Compound  Space group  Case  Theory  Remark  Result
uncovered InAs(110) substrate  -  recoil ejection of In from the surface, kick along the outward normal to the In atom, which has 3 In-As bonds to the surface and lies 0.72 Å below the highest atom, 1.57 nm² cell at 0 K  RPBE on r²SCAN geometries  not checked against measurements  frozen-atom removal energy (to take neutral In far away with every atom frozen) 4.61 eV
EtOH adsorbed on β-Si3N4(0001) with 6.0 Cl and 6.0 NH per nm²  -  coverage 0.67 per nm², intact  r²SCAN+rVV10  at best metastable, as a reacted form is lower in r2SCAN+rVV10  deformation energy of the surface 0.01 eV; deformation energy of the adsorbate 0.00 eV; interaction energy of the deformed adsorbate and surface -0.29 eV; nonlocal dispersion term of the adsorption energy -0.16 eV
amorphous InGaZnO4 with 6.9 OH per nm²  -  band of the symmetric C-H stretch of CH3 bonded to Al (2 modes per cell) at the reacting site before the step O-H* + O-AlMe2* → (O)2AlMe* + CH4 (earlier: AlMe3 monomer binds at O-H and loses Me as CH4), 1.2 nm² cell  GGA-PBEsol  not checked against measurements; one small patch, and a learned potential made the glass  infrared intensity (per cell, field normal to the surface) 4.1 km/mol
bare (111)-oriented Al  -  band of the antisymmetric N-C stretch of CH3 bonded to N (mixed with the rock of CH3 bonded to N; the higher in wavenumber of 2 such; one mode per cell) at the reacting site after the step SiMe3* → SiMe2* + Me* (earlier: SiMe3(NMe2) dissociates at its bond to NMe2), 1.1 nm² cell  GGA-PBEsol  the product may have lower forms  mean length of the stretching bonds 1.470 Å
A-lanthanum oxide  -  Al_{La}–V_{O} complex, charge -1, at a 4-fold site of O, C1 but nearly Cs symmetry, local vibrational mode: the 2nd highest of 2, mainly a stretch of O-Al  PBEsol at r²SCAN's lattice  its lab check passed, but had no case like this; may lie within the host's longitudinal optical band  harmonic wavenumber 543 cm-1
AlSc  Pm-3m  vacancy-mediated cadmium diffusion, on Al's site, paired with a vacancy of Al  r2SCAN meta-GGA  not checked against measurements  solute-vacancy binding energy (positive if they attract) 0.01 eV
titanium silicon carbide  P63/mmc  vacancy-mediated yttrium diffusion, on Si's site, paired with a vacancy of Si  PBEsol on r²SCAN geometries  not checked against measurements; activation energies built on it missed their lab check  migration barrier (within the (001) plane) 0.93 eV; top of the highest hop in which the guest moves (above the lowest guest-vacancy pair) 0.93 eV
amorphous Ga-Zn-O with Ga:Zn = 1:1  -  O atom (neighbours Ga at 1.84 Å (which has 4 O), Ga at 1.90 Å (4 O), Ga at 1.91 Å (4 O); 2.87 Å from the defect) at an O vacancy holding one H (charge +1; as H on metal; the missing O was bonded to 1 Ga and 2 Zn; nearest metals Zn at 1.6 Å, Zn at 1.9 Å, Ga at 2.8 Å, Ga at 3.2 Å and Ga at 3.4 Å)  LAK on r²SCAN geometries  such values missed their lab check; a learned potential made the glass; includes a lasting rearrangement of the glass  quadrupole coupling C_Q of ¹⁷O 5.48 MHz; field-gradient asymmetry η 0.50
product complex of the gas-phase protolysis Sc(Me-amd)3 + H2O2 → Sc(Me-amd)2(OOH) + HMe-amd  -  singlet; HMe-amd: N,N'-dimethylacetamidine, Me-amd: N,N'-dimethylacetamidinate  ωB97X-D3(BJ)  -  Sc-N distance (bond that the reaction breaks) 2.27 Å; Sc-N Mayer bond order (bond that the reaction breaks) 0.39; H-O distance (bond that the reaction breaks) 1.77 Å; H-O Mayer bond order (bond that the reaction breaks) 0.11; Sc-O distance (bond that the reaction forms) 2.05 Å; Sc-O Mayer bond order (bond that the reaction forms) 1.02
(101) surface of α-cristobalite SiO2 with 4.9 Q³ silanols per nm²  -  reaction O-SiHMe2* + NH3 → O-SiMe2(NH2)* + H2 (co-reactant's ligand exchange; following O-H* + SiH2Me2 → O-SiHMe2* + H2; the grafted Si is bonded to one O of the surface), 1.63 nm² cell  rev-vdW-DF2//r²SCAN+rVV10  not checked against measurements  adsorption energy before reaction (negative if bound) -0.74 eV; reaction energy (from the separated reactants to the separated products) -0.91 eV; reaction energy (from the separated reactants to the adsorbed products, before desorption) -0.98 eV; desorption energy of the gaseous product 0.06 eV
oxidative addition reaction PtCl2(CO)2 + GeH4 → PtH(GeH3)Cl2(CO)2 in the gas phase  -  -  transition-state theory with Eckart tunneling on PBE0-D3(BJ)//ωB97X-D3(BJ)  the same calculation in ωB97M-V missed its lab check on rates; may be far slower at low pressure  log10 of the rate constant in cm³ molecule⁻¹ s⁻¹ (100 °C, high-pressure limit) -24.7; log10 of the rate constant in cm³ molecule⁻¹ s⁻¹ (200 °C, high-pressure limit) -22.1; log10 of the rate constant in cm³ molecule⁻¹ s⁻¹ (300 °C, high-pressure limit) -20.5; log10 of the rate constant in cm³ molecule⁻¹ s⁻¹ (400 °C, high-pressure limit) -19.3
pristine (10-10) face of GaN  -  ordered monolayer of the sulfonic acid C6H6O3S (R-SO3H → RSO3* + H*, R = phenyl, H* on a surface anion)  optB88-vdW on rev-vdW-DF2 geometries  this kind of calculation missed its lab check  packing density with the lowest energy per molecule (out of 2.43, 3.04 and 4.06) 3.04 molecules/nm²
wurtzite aluminum nitride  -  S_{N}–Sc_{Al} complex, charge 0, spin 1/2, about Cs symmetry, nucleus: Al with 4 N at 1.84 to 1.91 Å, 3.1 Å from the atom with the most spin, mean of 2 alike  PBEsol on HSE06 geometries  the sign means little, as η is near 1  quadrupole coupling eQVzz/h of ²⁷Al -3.57 MHz
baddeleyite (zirconia)  -  vanadium-on-zirconium substitution, charge +2, spin 1/2, about C1 symmetry, nucleus: O with 3 Zr at 2.05 to 2.16 Å, 2.61 Å from the atom with the most spin  r²SCAN on HSE06 geometries  a lower, rearranged state exists  quadrupole coupling eQVzz/h of ¹⁷O -1.15 MHz; net spin on the atom (in its Voronoi cell) 0.102 electrons
Rh(acac)(cod) adsorbed on Rh(211) precovered with 5.6 CH3 per nm²  -  1.78 nm² cell, acac: acetylacetonate, cod: 1,5-cyclooctadiene  rev-vdW-DF2  -  net Bader charge on the adsorbate -0.47 e; work function change on adsorption -0.49 eV; highest harmonic wavenumber of the adsorbate 3094 cm-1
Si0.5Ge0.5(100):OH,H with OH bonded to each dimer Si and H to each dimer Ge, on alternate sides of the row  -  reaction O-H* + Ti(NMe2)4 → O-Ti(NMe2)3* + HNMe2 (first ligand exchange), 1.22 nm² cell  rev-vdW-DF2//r²SCAN+rVV10  not checked against measurements; one random arrangement of the alloy  adsorption energy before reaction (negative if bound) -0.87 eV; reaction energy (from the separated reactants to the separated products) -1.37 eV; reaction energy (from the separated reactants to the adsorbed products, before desorption) -1.61 eV; desorption energy of the gaseous product 0.23 eV
GaAs(110) surface with each top-layer Ga capped by one OH and each top-layer As by one H  -  band of the bend of OH bonded to Ga (the lower in wavenumber of 2 such; 2 modes per cell) at the reacting site after the step O-H* + MoO2Cl2 → O-MoO2Cl* + HCl, 1.4 nm² cell  GGA-PBEsol  the product may have lower forms  harmonic wavenumber (intensity-weighted mean) 840 cm-1
a-InGaZnO (In:Ga:Zn = 1:4:1)  -  O atom (neighbours Ga at 1.87 Å (which has 4 O), Zn at 1.93 Å (4 O), In at 2.23 Å (6 O); 1.43 Å from the defect) at an O vacancy (charge +2; the missing O was bonded to 2 Ga and 1 Zn; nearest metals Zn at 2.0 Å, Ga at 2.3 Å, Ga at 2.6 Å, In at 3.0 Å and Ga at 3.7 Å), 1 eV broadening, energy scale calibrated to ZnO's measured peak  r²SCAN with a full core hole  not checked against measurements; a learned potential made the glass; includes a lasting rearrangement of the glass  peak cross-section of the O K-edge absorption (1st of 3 peaks) 1.19 Mb; peak cross-section of the O K-edge absorption (2nd of 3 peaks) 0.81 Mb; peak cross-section of the O K-edge absorption (3rd of 3 peaks) 0.39 Mb
yttrium monosilicide  Cmcm  O_{i}–V_{Y} complex, in a hole beside the vacant site  r2SCAN meta-GGA  probably only metastable against splitting into two defects  relaxation volume (192-site supercell) 5.0 Å³; distance from the defect atom to the nearest Y atom 2.14 Å; distance from the O defect atom to the center of the vacant site 2.52 Å; Bader charge of the O defect atom -1.36 e
RuO4 adsorbed on germanium (100)-(2×1) with one OH and one H on every dimer, the OH groups lined up on the same side of the row  -  coverage 0.78 per nm², intact  r²SCAN+rVV10 in VASP  not checked against measurements; the gap nearly closes, so it's sensitive to the cell and method; at best metastable, as a reacted form is lower in r2SCAN+rVV10  adsorption energy (negative if bound) -0.82 eV
amorphous In-Ga-O with In:Ga = 3:1  -  O atom (bonded to 2 In and 1 Ga; 2.94 Å from the defect) at an O vacancy holding one H (charge +1; as H on metal; the missing O was bonded to 3 In and 1 Ga; nearest metals In at 2.1 Å, In at 2.1 Å, Ga at 2.4 Å, In at 2.6 Å and In at 3.6 Å)  r2SCAN meta-GGA  not checked against measurements; a learned potential made the glass; without the cell's charged background, about 0.2 eV higher per unit of positive charge; with the core hole its sign may differ  initial-state O 1s binding-energy shift (relative to its element's mean in the defect-free film) -0.20 eV; initial-state O 1s binding-energy shift (relative to the same atom without the defect) 0.03 eV
hafnium silicate  I41/amd  Ti_{Hf}–V_{Hf} complex, charge 0, atom: Hf with 7 O at 1.96 to 2.23 Å, 3.7 Å from the defect  PBEsol ΔSCF on r²SCAN geometries  such values missed their lab check, which had only other elements; the frozen core may make Hf's shifts 10 to 20% too large  core-level Hf 4f binding-energy shift (relative to the perfect crystal) -0.26 eV
Te-doped BP (F-43m, 6.7×10²⁰ cm⁻³, 1.56% of P sites substituted)  -  periodic array of neutral dopants, at the undoped r2SCAN lattice, no spin-orbit coupling  r2SCAN meta-GGA  the same calculation in HSE06 missed its lab check  Fermi level above the valence band edge 1.570 eV; optical effective mass of the electrons 0.378 m_e; unscreened plasma energy 1.56 eV
bare Ag(111)  -  ordered monolayer of the sulfonic acid C8H18O3S (R-SO3H → RSO3* + ½ H2, R = octyl), 4.63 molecules per nm², 1 per cell  rev-vdW-DF2  this kind of calculation missed its lab check; such changes were mostly too negative  change in work function on coating -1.07 eV
O interstitial in amorphous In-Zn-O (In:Zn = 2:1)  -  at a site where it rests at charge 0 as a peroxide ion, with O bonded to In at 2.16 Å, In at 2.36 Å, In at 2.43 Å, In at 2.57 Å, and O bonded to In at 2.20 Å, In at 2.31 Å  r2SCAN meta-GGA  a learned potential made the glass; not checked against measurements, and a related check on crystals missed; one site in one model; includes a lasting rearrangement of the glass  transition level above valence band (0/-2) 0.30 eV
amorphous In-Zn-O with In:Zn = 1:1  -  O atom (bonded to 2 In and 1 Zn; 3.85 Å from the defect) at an O vacancy (charge +2; the missing O was bonded to 1 In and 2 Zn; nearest metals Zn at 2.0 Å, Zn at 2.1 Å, In at 2.2 Å, Zn at 3.4 Å and Zn at 3.6 Å)  LAK on r²SCAN geometries  such values missed their lab check; a learned potential made the glass  quadrupole coupling C_Q of ¹⁷O 2.79 MHz
clean Ge(001)-(2×1)  -  reaction H2O(g) → OH* + H* (dissociative adsorption; OH goes to the Sn atom and H to the Ge atom) at neighbouring atoms of two dimers in one row (bare Ge and bare Sn), 2.56 nm² cell  transition-state theory on HSE06-D3(BJ)//r²SCAN+rVV10  r2SCAN+rVV10 missed its lab check on barriers  log10 of the rate of crossing the barrier in s⁻¹ (from the gas at 1 Torr, per free site, 300 °C) -1.4; log10 of the rate of crossing the barrier in s⁻¹ (from the gas at 1 Torr, per free site, 400 °C) -0.9; log10 of the rate of crossing the barrier in s⁻¹ (from the gas at 1 Torr, per free site, 500 °C) -0.5; log10 of the rate constant of crossing the barrier in s⁻¹ (from the adsorbed state, 300 °C) 3.8; log10 of the rate constant of crossing the barrier in s⁻¹ (from the adsorbed state, 400 °C) 5.0; log10 of the rate constant of crossing the barrier in s⁻¹ (from the adsorbed state, 500 °C) 5.9
ruthenium  P63/mmc  B adatom on the (0001) surface, unreconstructed, with the A step (close-packed, with a square microfacet), on the vicinal (01-19) surface with terraces 10.5 Å wide on average, between A and B steps in turn, one B per 8.1 Å of step, with B at the step, bonded to 2 Ru of the step's foot and 2 Ru of the step's edge  GGA-PBEsol  converged only to about 0.04 eV  change in the work function from the clean surface's 0.06 eV
Na/F co-doped BaZrO3 perovskite (1 Na replacing Ba and 1 F replacing O per 8 f.u.)  -  lowest arrangement found, stress-free, space group Amm2, pseudocubic axes a ≤ b ≤ c  DFT-LDA  the same calculation in r2SCAN+rVV10 missed its lab check; its symmetry isn't settled  soft-mode frequency along a 13 cm-1; soft-mode frequency along b 13 cm-1; soft-mode frequency along c 72 cm-1; soft-mode share of the ionic permittivity along a 0.77; soft-mode share of the ionic permittivity along b 0.77; soft-mode share of the ionic permittivity along c 0.16
4H-silicon carbide  P63mc  Co_{i} center, 4H polytype, charge +1, 2 unpaired electrons, no free-carrier scattering, 1e20 defects/cm³, averaged over directions  r²SCAN + T-matrix and Boltzmann transport  this method missed its lab check on dopants that give free carriers; the defect's scattering is probably a little low; leaves out scattering by the defect's spin or reorientation  lattice thermal conductivity at 300 K (free paths limited by boundaries to 20 nm) 24.6 W/(m K); lattice thermal conductivity at 300 K (free paths limited by boundaries to 100 nm) 52.1 W/(m K); lattice thermal conductivity at 300 K (free paths limited by boundaries to 1000 nm) 92.9 W/(m K)
a-InGaZnO (In:Ga:Zn = 1:1:2)  -  Zn atom (bonded to 4 O; 3.76 Å from the defect) at an O vacancy (charge 0; the missing O was bonded to 2 In, 1 Ga and 1 Zn; nearest metals Ga at 1.6 Å, In at 1.9 Å, Zn at 2.3 Å, In at 2.7 Å and Ga at 3.0 Å)  r2SCAN meta-GGA  such values missed their lab check; a learned potential made the glass; includes a lasting rearrangement of the glass  quadrupole coupling C_Q of ⁶⁷Zn -22.1 MHz; field-gradient asymmetry η 0.55
aminated monoclinic HfO2(001), with 3.8 bridging NH2 and 3.8 bridging OH per nm²  -  reaction N-H* + ZnEt2 → N-ZnEt* + C2H6 (first ligand exchange), 1.06 nm² cell  r²SCAN+rVV10  not checked against measurements  adsorption energy before reaction (negative if bound) -1.15 eV; reaction energy (from the separated reactants to the separated products) -1.04 eV; reaction energy (from the separated reactants to the separated products, at the best site found) -1.19 eV; reaction energy (from the separated reactants to the adsorbed products, before desorption) -1.21 eV; desorption energy of the gaseous product 0.17 eV